When the (11-20) surface of magnesium scandium oxide MgSc2O in R3m (8.0 Å film) is calculated with GGA-PBEsol, the work function is 3.2 eV.
When the (0001) surface of MnFe4 in R-3m (8.0 Å film) is calculated with HSE (remark: doubtful), the work function is 3.9 eV.
When the (010) surface of PtSeTe in P21/m (5.9 Å film) is calculated with GGA-PBEsol, the work function is 5.2 eV.
When the (100) surface of La2Rh2Pd in P4/mbm (3.7 Å film) is calculated with HISS, the work function is 2.7 eV.
We ran r²SCAN on a (001) slab of VMo11 intermetallic (about 13 Å thick ({110} on the underlying cubic axes), with W for the outermost Mo) and found that its work function is 4.9 eV.
We ran HSEsol on the (010) surface of Ag2In5Sn intermetallic in Cm (4.8 Å film) and found that its work function is 4.1 eV.
We ran HSEsol on the (110) surface of Co5Ga4Al intermetallic in P4/mmm (6.0 Å film) and found that its work function is 4.8 eV.
When the (010) surface of Cs2Ge3Te5 in C2/m (6.5 Å film) is calculated with GGA-PBEsol, the work function is 4.1 eV.
When a (100) slab of MgHfBi intermetallic (about 11 Å thick ({110} on the underlying tetragonal axes), with Hg for the outermost Mg) is calculated with HSE, the work function is 4.1 eV.
When the (100) surface of palladium zirconium arsenide PdZrAs2 in P4/nmm (5.8 Å film) is calculated with optB88-vdW, the work function is 4.7 eV.
We ran HSE on the (10-11) surface of Au2AgZn4 intermetallic in R-3m (11.1 Å film) and found that its work function is 4.0 eV.
We ran WC on the (110) surface of La2PAs in P4/mmm (9.1 Å film) and found that its work function is 3.5 eV.
We ran r²SCAN on the (100) surface of sodium platinum selenide Na2PtSe2 in Cmc2_1 (5.6 Å film) and found that its work function is 4.3 eV.
When a (001) slab of cobalt chromium telluride CoCr2Te4 (about 12 Å thick (on the ordered crystal's own axes), with S for the outermost Te) is calculated with HSE, the work function is 5.0 eV.
When the (110) surface of Ta4NbIr5 intermetallic in P4/mmm (8.1 Å film) is calculated with r²SCAN, the work function is 4.7 eV.
We ran HSE on the (110) surface of Hf2AgCu intermetallic in P4mm (14.1 Å film) and found that its work function is 4.3 eV.